DFT results

Cu1 Pd9 Zn2 [P4/mmm, no. 123], Ga_Zn, 1-in-8 replacement
functional: r2SCAN meta-GGA
ΔE_sub: -0.5 eV

Cu1 Nb1 Sb3 Ta1 [I212121, no. 24]
functional: PET-OMAD-S (machine-learned potential)
compression modulus: 131 GPa

As3 N4 O4 Sb1 [P1, no. 1]
functional: r2SCAN meta-GGA
compression modulus: 39 GPa

CoB [I41/amd], (110) surface, 4.1 Å film
functional: DFT-LDA
DOS within ~0.2 eV of EF: 0.637 states/eV per atom

Y2PdGe [Amm2], (110) surface, 11.5 Å film
functional: DFT (PBEsol)
WF: 3.7 eV

Hf3 Sb1 [I-4, no. 82]
functional: DFT (PBEsol)
DOS within ~0.4 eV of EF: 0.706 states/eV per atom

La4 N2 S1 Se2(010) surface [C2/m, no. 12], 6.0 Å thick layer
functional: r2SCAN meta-GGA
calculated smallest direct gap: 0.367 eV

TiSn3SSe7 [P3m1], Fe substituting for Ti, 1 in 4
functional: BEEF-vdW
remark: doubtful: the moment doesn't fit the electron count, so bands are partly filled on this k-mesh
total spin moment per cell: 3.339 Bohr magnetons
maximum local spin moment: 2.920 Bohr magnetons

Hg1 Mg1 Te4 Zn2(11-20) surface [P3m1, no. 156], 6.6 Å thick layer
functional: PET-OMat-S+D3(BJ) (machine-learned potential)
surface formation energy: 0.4 J m⁻²

C7 Hf3 Ta4 [P1, no. 1], V_C (q = 0) (site 1 of 7), 42-atom supercell, elemental reference states
functional: r2SCAN meta-GGA
ΔEf: 0.9 eV

Ag3 Ga1 Mg4 [P4/mmm, no. 123], Cd_Ag (site 2 of 2), 1-in-12 replacement
functional: HSE06 hybrid DFT
remark: doubtful
DOS within ~0.4 eV of EF: 0.248 states/eV per atom

Ba2SrAlO [P4/mmm]
functional: r2SCAN meta-GGA
remark: doubtful
unit cell dimension a: 5.526 Å
Ba–neighbour distance averaged over the 2 closest atoms: 2.763 Å